First-principles data

Task: estimate the SevenNet-0 (machine-learned potential) result for ordered In0.5Ga0.5AlO3 (Cm) (remark: doubtful: it relaxed to a cell whose proportions differ from the given one's by over 8%).
Answer: G_H 49.49 GPa, Young's modulus (Voigt–Reuss–Hill average) 133.4 GPa, Hill-averaged Poisson ratio 0.348, speed of sound (longitudinal, polycrystalline) 6.471 km/s, transverse wave speed c_T in a polycrystalline solid 3.126 km/s and θ_D^el 470.8 K

Task: estimate the DFT (PBEsol) result for Nb2Rh2AlSb (I-42d) (fixed Nb2Rh2InSb cell).
Answer: G_H 66.23 GPa, Young's modulus (Voigt–Reuss–Hill average) 172.1 GPa, single-crystal elastic constant C11 222.4 GPa, single-crystal elastic constant C12 105.5 GPa and single-crystal elastic constant C13 103.8 GPa

Q: What does hybrid DFT (HSE06) give for Ca6IrO (P-31m)?
A: The G_H is 8.26 GPa, the Young's modulus (Voigt–Reuss–Hill average) is 22.08 GPa, the single-crystal elastic constant C11 is 39.04 GPa, the single-crystal elastic constant C12 is 11.21 GPa, the single-crystal elastic constant C13 is 7.52 GPa and the single-crystal elastic constant C33 is 79.60 GPa.

Task: estimate the PET-OMAD-S (machine-learned potential) result for V3PbC (Cmcm).
Answer: G_H 56.47 GPa, Young's modulus (Voigt–Reuss–Hill average) 149.8 GPa, Hill-averaged Poisson ratio 0.326, speed of sound (longitudinal, polycrystalline) 4.977 km/s, transverse wave speed c_T in a polycrystalline solid 2.527 km/s and θ_D^el 350.1 K

Q: What does PET-MAD-S 1.6+D3(BJ) (machine-learned potential) give for HgF2 (Pnma)?
A: The G_H is 19.74 GPa, the Young's modulus (Voigt–Reuss–Hill average) is 54.75 GPa, the Hill-averaged Poisson ratio is 0.387, the speed of sound (longitudinal, polycrystalline) is 3.220 km/s, the transverse wave speed c_T in a polycrystalline solid is 1.385 km/s and the θ_D^el is 199.0 K.

Q: What does PET-MAD-S 1.6 (machine-learned potential) give for MgHfRh4Zn2 (P4/mmm)?
A: The G_H is 86.98 GPa, the Young's modulus (Voigt–Reuss–Hill average) is 222.8 GPa, the single-crystal elastic constant C11 is 293.6 GPa, the single-crystal elastic constant C12 is 95.40 GPa, the single-crystal elastic constant C13 is 115.2 GPa and the single-crystal elastic constant C33 is 284.5 GPa.

Task: estimate the PET-OMat-S (machine-learned potential) result for Mo7Cu (I4/mmm).
Answer: G_H 80.78 GPa, Young's modulus (Voigt–Reuss–Hill average) 216.0 GPa, single-crystal elastic constant C11 342.7 GPa, single-crystal elastic constant C12 152.7 GPa, single-crystal elastic constant C13 172.3 GPa and single-crystal elastic constant C33 307.2 GPa